| compound | space group | system | method | remark | density of states within about 0.4 eV of the Fermi energy [states/eV per atom] |
|---|---|---|---|---|---|
| Ti2S3Se | P3m1 | neutral vacancy on the selenium sublattice, periodic cell with 24 atoms | optB88-vdW | doubtful | 0.428 |
| HfTaSi | Pnma | - | PBEsol | - | 0.504 |
| anti-NiAs-type NbN | - | neutral nitrogen self-interstitial, periodic cell with 36 atoms | PBE | - | 0.204 |
| WSiC2 | P3m1 | - | PBE | - | 0.293 |